Calculated properties

PBEsol predicts that TaNbAsP (#44) has a ΔE$_{f}$ of -0.88 eV per atom.
PET-OMAD-S+D3(BJ) (machine-learned potential) predicts that a free-standing 2D crystal of Bi$_{3}$SbSe$_{3}$Te$_{3}$ (#6) (1L) has a ΔE$_{f}$ of -0.14 eV per atom.
PBEsol predicts that ZrAsBr (P3m1) (remark: doubtful: it includes the strain energy of another functional's geometry) has a ΔE$_{f}$ of -1.00 eV per atom.
LDA predicts that a free-standing 2D crystal of 3R-MoSe$_{2}$ (1L) has a ΔE$_{f}$ of -0.69 eV per atom.
revPBE gives Zn$_{2}$SO (#123) a ΔE$_{f}$ of -0.71 eV per atom.
LDA predicts that GaVC2 (R3m, rhombohedral) (remark: doubtful: it includes the strain energy of another functional's geometry) has a ΔE$_{f}$ of 0.46 eV per atom.
PET-OMAD-S (machine-learned potential) gives wurtzite InAs (P63mc) a ΔE$_{f}$ of -0.19 eV per atom. In the lab, InAs (zincblende, F-43m) shows a formation enthalpy of -57.7 kJ/mol (300 K).
LDA predicts that Ga$_{4}$As$_{3}$P (#215) has a ΔE$_{f}$ of -0.35 eV per atom.
PBEsol gives HgZrS3 (R-3c) a ΔE$_{f}$ of -0.90 eV per atom.
PBE predicts that NbSe$_{2}$ (niobium selenide) (#194) (remark: doubtful: it includes the strain energy of another functional's geometry) has a ΔE$_{f}$ of -0.85 eV per atom.
RPBE predicts that Sc$_{2}$TaNbO$_{8}$ (scandium tantalum niobium oxide) (#3) has a ΔE$_{f}$ of -3.05 eV per atom.
PBEsol predicts that intermetallic Fe$_{2}$Co$_{3}$Cu$_{3}$ (#99) has a ΔE$_{f}$ of 0.09 eV per atom.
MACE-MPA-0 (machine-learned potential) gives ZnCdTiSnO$_{6}$ (#146) a ΔE$_{f}$ of -2.02 eV per atom.
LDA predicts that a free-standing 2D crystal of InGaSe$_{2}$ (indium gallium selenide) (#156) (1L) has a ΔE$_{f}$ of -0.47 eV per atom.
MACE-MPA-0 (machine-learned potential) predicts that intermetallic PtCdPb (#216) has a ΔE$_{f}$ of -0.22 eV per atom.
optB88-vdW predicts that SnSi$_{3}$Ge$_{4}$ (#121) (remark: doubtful: it includes the strain energy of another functional's geometry) has a ΔE$_{f}$ of 0.07 eV per atom.
PBEsol gives cementite-type Pd$_{3}$P a ΔE$_{f}$ of -0.53 eV per atom.
r2SCAN gives Ba$_{2}$SrHf$_{3}$O$_{9}$ (barium strontium hafnium oxide) (#65) a ΔE$_{f}$ of -3.74 eV per atom.
PET-MAD-S 1.6 (machine-learned potential) gives Li$_{4}$Zn$_{4}$SbP$_{3}$ (#215) a ΔE$_{f}$ of -0.58 eV per atom.
PBEsol gives a free-standing 2D crystal of HfZrP$_{2}$ICl a ΔE$_{f}$ of -0.98 eV per atom.
PBE predicts that Pt$_{5}$PdSi$_{3}$ (platinum palladium silicide) (#5) has a ΔE$_{f}$ of -0.71 eV per atom.
vdW-DF-cx predicts that ZrTa$_{5}$C$_{6}$ (zirconium tantalum carbide) (#164) (remark: doubtful: it includes the strain energy of another functional's geometry) has a ΔE$_{f}$ of -0.77 eV per atom.
PBEsol gives ScCd3 (P63/mmc) a ΔE$_{f}$ of -0.26 eV per atom.
PBE gives LuTaO4 (Pc) a ΔE$_{f}$ of -3.26 eV per atom.
SevenNet-l3i5 (machine-learned potential) gives WCu (Cmme) a ΔE$_{f}$ of 0.22 eV per atom.
PET-OMat-S (machine-learned potential) predicts that Ta$_{6}$CN$_{2}$ (#162) has a ΔE$_{f}$ of -0.83 eV per atom.
PBEsol predicts that Na$_{2}$LiN$_{3}$O$_{6}$ (#44) has a ΔE$_{f}$ of -0.96 eV per atom.
LDA gives CaMn$_{2}$PAs (#156) a ΔE$_{f}$ of -0.59 eV per atom.
PBEsol predicts that MnS (manganese sulfide) (#225) (remark: not the ground state; doubtful) has a ΔE$_{f}$ of -0.47 eV per atom. When MnS (amorphous) is measured, the formation enthalpy is -51.1 kcal/mol (298 K, precipitated).
r2SCAN+D3(BJ) gives Na$_{4}$H$_{3}$F (#221) a ΔE$_{f}$ of -0.98 eV per atom.
PBEsol predicts that β-TaNO (#14) (remark: doubtful: it includes the strain energy of another functional's geometry) has a ΔE$_{f}$ of -2.01 eV per atom.
vdW-DF2 predicts that a free-standing 2D crystal of WMoS$_{3}$Te (#31) (1L) (remark: doubtful: it includes the strain energy of another functional's geometry) has a ΔE$_{f}$ of -0.50 eV per atom.